First-principles data

1. AlGeP [P3m1]: r²SCAN (remark: without LO-TO splitting) highest phonon wavenumber at q = 0 (without LO–TO splitting) 440 cm⁻¹